DFT results

| Formula | System | Functional | Remark | Lower limit of log10 of the uptake rate on TiN(100) over that on Si3N4 at 150 °C | Lower limit of log10 of the uptake rate on TiN(100) over that on Si3N4 at 250 °C | Lower limit of log10 of the uptake rate on TiN(100) over that on Si3N4 at 350 °C | log10(r_TiN(100)/r_Si3N4) upper bound (150 °C) | log10(r_TiN(100)/r_Si3N4) upper bound (250 °C) | log10(r_TiN(100)/r_Si3N4) upper bound (350 °C) |
|---|---|---|---|---|---|---|---|---|---|
| bare TiN(100) versus amorphous Si3N4 with 4.3 NH2 and 4.3 NH per nm² | initial uptake of bis(ethylcyclopentadienyl)ruthenium after the inhibitor thiophene (100 Pa; a layer with a one-molecule gap in each cell wherever it stays), precursor at 10 Pa | transition-state theory on optB88-vdW//r²SCAN+rVV10 (no better than guessing on published processes) | r2SCAN+rVV10 missed its lab check on sticking probabilities; first steps on ideal surfaces, not a film's selectivity; one patch of a glass that a learned potential made; the limits are for a further step that takes 1 s or no time; the slab has a lower form; this approach missed its lab check on selectivity | 14.2 | 11.6 | 9.8 | 17.1 | 13.9 | 11.8 |